Relaxed structures from a DFT study of Al on Mg's site next to B on Mg's site in MgO (Fm-3m)

They can include metastable forms, forms that only their symmetry keeps from distorting, and reference structures, such as a clean host or a free molecule. Many lattices were held, and may come from another functional. Learned potentials proposed many of the starting structures, and made any amorphous part.

A supercell with the defect (1 Al, 1 B, 37 Mg and 39 O atoms, charge +1, net moment 1 μB), relaxed in r2SCAN:
78
Lattice="-6.3057 4.2038 -6.3057 4.2038 6.3057 -6.3057 6.3057 -4.2038 -6.3057" pbc="T T T"
O 2.134 6.282 -14.753
Mg 2.121 4.191 -14.739
O 4.197 4.205 -14.698
Mg 6.301 4.211 -14.668
Mg 4.222 6.284 -14.728
O 0.105 8.312 -14.497
B 0.402 8.01 -13.01
O 0.107 6.525 -12.708
O -0.007 2.108 -12.606
Mg 2.099 2.143 -12.603
O 4.211 2.126 -12.602
Mg 6.289 2.099 -12.615
O 8.38 2.109 -12.596
Mg -0.004 4.157 -12.618
O 2.091 4.208 -12.594
Mg 4.214 4.199 -12.609
O 6.312 4.232 -12.609
Mg 2.173 6.24 -12.625
Mg -2.055 10.438 -12.611
Al 2.101 -0.058 -10.564
Mg 6.314 4.202 -10.556
Mg -2.056 8.405 -10.579
O 0.133 -0.001 -10.515
O 4.079 -0.016 -10.521
Mg 6.292 -0.025 -10.518
O 8.38 -0.006 -10.502
O 2.104 2.024 -10.482
O -2.098 2.091 -10.514
Mg 0.018 2.102 -10.529
Mg 4.189 2.116 -10.504
O 6.288 2.098 -10.513
Mg 8.409 2.075 -10.532
Mg -2.095 4.228 -10.515
O 0.001 4.234 -10.541
Mg 2.094 4.224 -10.484
O 4.221 4.205 -10.471
O -2.067 6.324 -10.528
O 2.092 6.322 -10.516
Mg 0.009 6.395 -10.506
O 0.003 8.552 -10.346
O 2.108 0.028 -8.494
Mg 6.316 2.035 -8.476
Mg -2.033 2.087 -8.48
O 4.217 -2.103 -8.386
Mg 6.301 -2.116 -8.398
Mg 4.193 0 -8.393
O 6.294 -0.003 -8.41
O -0.005 2.1 -8.41
Mg 2.1 2.107 -8.406
O 4.221 2.104 -8.407
O -2.117 4.194 -8.399
Mg -0.015 4.219 -8.417
O 2.064 4.2 -8.423
O -4.206 6.305 -8.41
Mg -2.099 6.325 -8.409
O -0.004 6.31 -8.401
Mg 2.099 6.303 -8.383
O 4.237 6.282 -8.387
Mg -4.193 4.205 -8.323
Mg 4.186 4.194 -8.323
O -2.312 2 -6.407
Mg 4.22 -2.114 -6.307
O 0.01 0.001 -6.305
Mg 2.116 0.014 -6.291
O 4.222 0.043 -6.308
Mg 0.035 2.083 -6.315
O 2.078 2.073 -6.303
Mg 4.19 2.186 -6.315
Mg -2.168 4.216 -6.316
O -0.067 4.166 -6.295
Mg 2.046 4.203 -6.299
O 4.009 4.204 -6.304
O -4.2 4.365 -6.158
Mg 0.009 -0.004 -4.175
O 2.111 -0.024 -4.164
Mg -2.164 2.088 -4.183
O -0.051 2.098 -4.227
Mg 2.107 2.103 -4.197

A supercell with the defect (1 Al, 1 B, 37 Mg and 39 O atoms, charge +1, net moment 1 μB), relaxed in HSE06:
78
Lattice="-6.3057 4.2038 -6.3057 4.2038 6.3057 -6.3057 6.3057 -4.2038 -6.3057" pbc="T T T"
O 2.136 6.28 -14.755
Mg 2.121 4.191 -14.74
O 4.196 4.205 -14.697
Mg 6.301 4.212 -14.667
Mg 4.223 6.283 -14.729
O 0.108 8.309 -14.488
B 0.408 8.004 -13.016
O 0.11 6.534 -12.712
O -0.008 2.109 -12.606
Mg 2.099 2.144 -12.602
O 4.212 2.127 -12.602
Mg 6.288 2.098 -12.615
O 8.379 2.11 -12.596
Mg -0.004 4.156 -12.619
O 2.091 4.208 -12.593
Mg 4.214 4.199 -12.609
O 6.312 4.233 -12.609
Mg 2.174 6.239 -12.626
Mg -2.053 10.436 -12.61
Al 2.101 -0.058 -10.563
Mg 6.314 4.201 -10.556
Mg -2.054 8.405 -10.58
O 0.135 -0.001 -10.515
O 4.077 -0.016 -10.521
Mg 6.292 -0.026 -10.519
O 8.379 -0.006 -10.502
O 2.104 2.025 -10.481
O -2.098 2.09 -10.514
Mg 0.019 2.102 -10.529
Mg 4.188 2.116 -10.504
O 6.287 2.098 -10.513
Mg 8.408 2.074 -10.533
Mg -2.094 4.229 -10.516
O 0.001 4.235 -10.543
Mg 2.094 4.226 -10.483
O 4.222 4.206 -10.47
O -2.065 6.325 -10.529
O 2.092 6.322 -10.516
Mg 0.009 6.396 -10.506
O 0.003 8.555 -10.343
O 2.108 0.029 -8.494
Mg 6.317 2.034 -8.477
Mg -2.032 2.086 -8.481
O 4.218 -2.103 -8.385
Mg 6.301 -2.117 -8.398
Mg 4.192 0 -8.393
O 6.293 -0.003 -8.41
O -0.006 2.1 -8.41
Mg 2.1 2.107 -8.407
O 4.221 2.104 -8.407
O -2.117 4.195 -8.399
Mg -0.015 4.219 -8.418
O 2.063 4.201 -8.423
O -4.206 6.305 -8.41
Mg -2.099 6.326 -8.409
O -0.004 6.309 -8.401
Mg 2.099 6.303 -8.382
O 4.238 6.281 -8.387
Mg -4.193 4.205 -8.322
Mg 4.186 4.193 -8.321
O -2.322 1.997 -6.41
Mg 4.221 -2.114 -6.307
O 0.01 0.001 -6.305
Mg 2.117 0.014 -6.29
O 4.223 0.045 -6.308
Mg 0.037 2.082 -6.316
O 2.078 2.072 -6.303
Mg 4.19 2.188 -6.316
Mg -2.17 4.216 -6.316
O -0.069 4.164 -6.295
Mg 2.044 4.203 -6.299
O 4.005 4.204 -6.304
O -4.199 4.368 -6.155
Mg 0.01 -0.004 -4.175
O 2.112 -0.025 -4.163
Mg -2.166 2.088 -4.183
O -0.053 2.098 -4.228
Mg 2.107 2.104 -4.197

A supercell with the defect (1 Al, 1 B, 37 Mg and 39 O atoms, charge +1, net moment 1 μB), relaxed in PBEsol:
78
Lattice="-6.3057 4.2038 -6.3057 4.2038 6.3057 -6.3057 6.3057 -4.2038 -6.3057" pbc="T T T"
Mg 2.119 4.191 -14.738
O 4.196 4.205 -14.7
Mg 6.301 4.21 -14.669
O 2.129 6.288 -14.746
Mg 4.222 6.284 -14.727
O 0.095 8.322 -14.472
B 0.402 8.013 -13.007
O 0.097 6.55 -12.698
O -0.007 2.104 -12.607
Mg 2.1 2.141 -12.604
O 4.212 2.124 -12.603
Mg 6.291 2.098 -12.617
O 8.382 2.108 -12.598
Mg -0.004 4.154 -12.619
O 2.091 4.206 -12.594
Mg 4.214 4.198 -12.609
O 6.313 4.231 -12.611
Mg 2.174 6.239 -12.622
Mg -2.056 10.439 -12.611
Al 2.1 -0.056 -10.562
Mg 6.314 4.201 -10.558
Mg -2.058 8.404 -10.577
O 0.127 0 -10.513
O 4.084 -0.016 -10.522
Mg 6.291 -0.025 -10.519
O 8.381 -0.005 -10.501
O 2.104 2.021 -10.483
O -2.098 2.092 -10.516
Mg 0.017 2.102 -10.529
Mg 4.191 2.114 -10.506
O 6.289 2.098 -10.515
Mg 8.411 2.076 -10.532
Mg -2.095 4.228 -10.515
O 0.002 4.235 -10.543
Mg 2.096 4.223 -10.485
O 4.223 4.204 -10.47
O -2.068 6.322 -10.528
O 2.094 6.321 -10.518
Mg 0.009 6.395 -10.506
O 0.002 8.549 -10.356
O 2.108 0.027 -8.496
Mg 6.315 2.035 -8.476
Mg -2.033 2.09 -8.48
O 4.217 -2.103 -8.388
Mg 6.302 -2.118 -8.4
Mg 4.194 -0.001 -8.395
O 6.294 -0.005 -8.41
O -0.004 2.1 -8.41
Mg 2.103 2.107 -8.406
O 4.222 2.102 -8.408
O -2.116 4.193 -8.4
Mg -0.014 4.219 -8.418
O 2.066 4.199 -8.423
O -4.206 6.303 -8.41
Mg -2.099 6.324 -8.41
O -0.003 6.309 -8.403
Mg 2.101 6.303 -8.385
O 4.236 6.282 -8.39
Mg -4.194 4.204 -8.322
Mg 4.187 4.194 -8.324
O -2.335 2.01 -6.398
Mg 4.221 -2.114 -6.309
O 0.012 0.001 -6.305
Mg 2.118 0.013 -6.292
O 4.223 0.043 -6.308
Mg 0.04 2.083 -6.316
O 2.082 2.073 -6.303
Mg 4.191 2.184 -6.315
Mg -2.167 4.216 -6.316
O -0.067 4.164 -6.297
Mg 2.047 4.203 -6.299
O 4.018 4.204 -6.303
O -4.201 4.355 -6.161
Mg 0.01 -0.005 -4.176
O 2.111 -0.026 -4.163
Mg -2.163 2.089 -4.184
O -0.051 2.098 -4.23
Mg 2.108 2.103 -4.197

A supercell with the defect (1 Al, 1 B, 37 Mg and 39 O atoms, charge +1, net moment 1 μB), relaxed in RPBE:
78
Lattice="-6.3057 4.2038 -6.3057 4.2038 6.3057 -6.3057 6.3057 -4.2038 -6.3057" pbc="T T T"
Mg 2.119 4.19 -14.737
O 4.196 4.205 -14.701
Mg 6.302 4.209 -14.67
O 2.13 6.287 -14.746
Mg 4.222 6.285 -14.726
O 0.093 8.323 -14.486
B 0.394 8.019 -13.001
O 0.095 6.535 -12.697
O -0.007 2.105 -12.607
Mg 2.098 2.14 -12.605
O 4.211 2.123 -12.603
Mg 6.292 2.098 -12.616
O 8.384 2.109 -12.598
Mg -0.004 4.162 -12.619
O 2.091 4.207 -12.594
Mg 4.215 4.198 -12.608
O 6.313 4.231 -12.609
Mg 2.172 6.241 -12.623
Mg -2.059 10.439 -12.611
Al 2.099 -0.058 -10.564
Mg -2.059 8.404 -10.576
O 0.121 0.001 -10.512
O 4.088 -0.015 -10.521
Mg 6.291 -0.023 -10.518
O 8.383 -0.005 -10.501
O 2.104 2.024 -10.484
O -2.098 2.092 -10.514
Mg 0.016 2.105 -10.528
Mg 4.191 2.113 -10.506
O 6.29 2.099 -10.514
Mg 8.415 2.076 -10.531
Mg -2.096 4.227 -10.514
O 0.002 4.236 -10.542
Mg 2.097 4.22 -10.485
O 4.222 4.204 -10.47
Mg 6.314 4.2 -10.55
O -2.069 6.32 -10.527
O 2.094 6.321 -10.519
Mg 0.008 6.395 -10.509
O 0.001 8.547 -10.361
O 2.108 0.026 -8.493
Mg 6.316 2.036 -8.475
Mg -2.034 2.09 -8.478
O 4.217 -2.103 -8.389
Mg 6.302 -2.118 -8.401
Mg 4.195 -0.002 -8.396
O 6.296 -0.004 -8.409
O -0.004 2.101 -8.409
Mg 2.103 2.108 -8.404
O 4.223 2.102 -8.408
O -2.116 4.193 -8.399
Mg -0.013 4.219 -8.419
O 2.068 4.199 -8.422
O -4.207 6.302 -8.41
Mg -2.1 6.322 -8.41
O -0.002 6.309 -8.404
Mg 2.102 6.303 -8.387
O 4.235 6.283 -8.391
Mg -4.196 4.201 -8.321
Mg 4.191 4.194 -8.325
O -2.322 2.012 -6.395
Mg 4.22 -2.112 -6.308
O 0.011 0.001 -6.305
Mg 2.118 0.012 -6.292
O 4.223 0.044 -6.308
Mg 0.032 2.084 -6.315
O 2.081 2.073 -6.303
Mg 4.195 2.183 -6.314
Mg -2.166 4.212 -6.316
O -0.067 4.166 -6.297
Mg 2.048 4.202 -6.3
O 4.023 4.205 -6.303
O -4.202 4.351 -6.164
Mg 0.01 -0.004 -4.177
O 2.111 -0.026 -4.162
Mg -2.162 2.089 -4.189
O -0.051 2.099 -4.229
Mg 2.107 2.101 -4.198
